Simulation summary

## Rb2KLaCl6 (space group P21/c)
r²SCAN with spin–orbit coupling results
valence spin splitting: 0.00 meV
valence spin splitting coefficient α: 0.00 eV Å
conduction spin splitting: 0.00 meV
conduction spin splitting coefficient α: 0.00 eV Å

## MgCoFe2Ti3(PO4)6 (space group P1)
r²SCAN+U shifted to the HSE06 gap results
calculated onset above band gap: 0.00 eV
onset of direct absorption at 10 per μm: 1.55 eV
direct absorption at 589 nm: 0.83 per μm
efficiency of an ideal solar cell 0.5 μm thick by direct absorption: 12.1 %

## VOF3 (space group P212121)
HSE06 results
calculated least direct gap: 4.94 eV
calculated band gap with spin-orbit coupling: 4.91 eV

## Mg2CoI6 (space group P-31m)
r²SCAN+U+rVV10 results
electron density of states mass: 4.8 m_e
effective density of conduction states at 300 K: 2.6e+20 per cm³
distance to the next conduction band of its spin: 0.30 eV
hole mass: 1.9 m_e
hole density of states mass: 5.7 m_e
effective density of valence states at 300 K: 3.4e+20 per cm³

## CoIr5 (space group C2/m), 193Ir Mössbauer spectrum
r²SCAN results
mean isomer shift against Ir metal: 0.26 mm/s

## Ra2CmSbO6 (space group Fm-3m)
r²SCAN results
net moment: 0.00 μB per formula unit

## VCrB3 (space group Cmcm)
r²SCAN results
mean Bader basin volume (V): 7.9 Å³
mean Bader basin volume (Cr): 8.9 Å³
mean Bader basin volume (B): 7.8 Å³

## CsSnSbS3 (space group P21/m)
r²SCAN+rVV10 results
nearest neighbours (Sb–S): 2.40 Å
nearest neighbours (Sn–S): 2.57 Å
nearest neighbours (Cs–S): 3.45 Å

## Na3Ba2B6O12F (space group P63/m)
HSE06 results
calculated band gap: 6.4 eV

## MnTaS4 (space group Pmn21)
r²SCAN+rVV10 results
sizes of spin moments (with spin-orbit coupling, Mn): 2.97 μB
net spin moment (with spin-orbit coupling): 2.95 μB per formula unit

## LaY2Ag2Al7 (space group R-3m)
r²SCAN results
colour CIELAB (L*): 81
colour CIELAB (a*): -2
colour CIELAB (b*): 2
colour CIELAB (C*): 3

## Pd2MnSi (space group Cmcm)
r²SCAN results
permittivity at 633 nm (ε1): 0.14
permittivity at 633 nm (ε2): 18

## Ca3Au3Zn2 (space group Cmcm)
r²SCAN results
interband ε2 (0.5 eV): 93
interband ε2 (0.75 eV): 51
interband ε2 (1 eV): 37
interband ε2 (1.25 eV): 27
interband ε2 (1.5 eV): 25
interband ε2 (2 eV): 12

## Mn2NbAl (space group Fm-3m)
r²SCAN results
plasma frequency: 4.29 eV
rms Fermi velocity: 3.79 ×10⁵ m/s
resistivity times mean free path: 10.9 ×10⁻¹⁶ Ω m²
spin polarisation of current: 14 %

## C8H7CoN3O2S2 (space group P-1)
r²SCAN+rVV10 shifted to the HSE06 gap results
refractive index at long wavelengths: 1.80
electronic permittivity: 3.23
refractive index at 589 nm: 1.84
birefringence at long wavelengths: 0.331
birefringence at 589 nm: 0.361
Abbe number: 26

## TaFeRh2 (space group P4/mmm)
r²SCAN results
sizes of spin moments (with spin-orbit coupling, Ta): 0.29 μB
sizes of spin moments (with spin-orbit coupling, Fe): 2.87 μB
sizes of spin moments (with spin-orbit coupling, Rh): 0.20 μB
net spin moment (with spin-orbit coupling): 2.72 μB per formula unit

## MgV3O(PO4)3 (space group P21/m)
r²SCAN+U shifted to the HSE06 gap results
calculated onset above band gap: 0.90 eV
onset of direct absorption at 10 per μm: 5.14 eV
direct absorption at 589 nm: 0.00 per μm
efficiency of an ideal solar cell 0.5 μm thick by direct absorption: 4.2 %

## CrPdPt4 (space group Pmmm)
r²SCAN results
formation energy: -0.2 eV per atom

## ordered VGa0.25Al0.75 (space group C2/m)
r²SCAN results
formation energy: -0.3 eV per atom

## Li4PbPtO6 (space group C2)
r²SCAN results
electron mass (along b): 0.75 m_e
electron mass (at 6° from [101]): 0.77 m_e
electron mass (at 4° from [10−1]): 0.93 m_e

## NaBi2RhO6 (space group R3)
r²SCAN results
nearest neighbours (Rh–O): 2.00 Å
nearest neighbours (Bi–O): 2.18 Å
nearest neighbours (Na–O): 2.25 Å

## Hf2ZrCo4Si4 (space group Immm)
r²SCAN results
field gradient Vzz (Hf): -7.32 ×10²¹ V/m²
field gradient's asymmetry (Hf): 0.96
quadrupole coupling size (Hf): 596 MHz
highest NQR line (Hf): 115 MHz
field gradient Vzz (Zr): -2.94 ×10²¹ V/m²
field gradient's asymmetry (Zr): 0.00

## YMg2Au2Ga2 (space group R-3m)
r²SCAN results
states at the Fermi level: 0.51 per eV per atom

## La4CoSnBi (space group Cmcm)
r²SCAN results
interband ε2 (0.5 eV): 41
interband ε2 (0.75 eV): 23
interband ε2 (1 eV): 19
interband ε2 (1.25 eV): 18
interband ε2 (1.5 eV): 19
interband ε2 (2 eV): 16

## Na3Y3HfSe8 (space group R-3m)
r²SCAN+rVV10 results
electrons per atom (filled shells, Y 4d): 1.8
electrons per atom (filled shells, Hf 5d): 2.5
electrons per atom (filled shells, Se 4p): 4.8
band centre from the valence band top (filled shells, Se 4p): -1.83 eV

## La5Pt (space group Cm)
r²SCAN results
remark: elastically unstable
elastic constant (C46): -10.3 GPa

## NbSeI (space group R3m)
r²SCAN+rVV10 results
electron density of states mass: 4.0 m_e
effective density of conduction states at 300 K: 2e+20 per cm³
distance to the next conduction band of its spin: 0.13 eV
distance to the conduction bottom of the other spin: 0.16 eV
hole mass: 13 m_e
hole density of states mass: 12 m_e

## Li4Pt3Si (space group R32)
r²SCAN results
formation energy: -0.8 eV per atom

## MgZn2-type TmRu2
r²SCAN results
net moment without 4f moments: 0.15 μB per formula unit
magnetisation without 4f moments: 0.034 T
spin polarisation at Fermi level percent without 4f moments: -10

## Rb3BiNp2Te6 (space group C2/m), 237Np Mössbauer spectrum
r²SCAN+rVV10 results
isomer shift against NpAl2 (Np): 25 mm/s

## YbBeH4 (space group C2/c)
r²SCAN results
field gradient Vzz (Be): -0.28 ×10²¹ V/m²
field gradient's asymmetry (Be): 0.89
quadrupole coupling size (Be): 0.352 MHz
highest NQR line (Be): 0.198 MHz

## Fe2IrAl (space group F-43m)
r²SCAN results
calculated band gap with spin-orbit coupling: 0.00 eV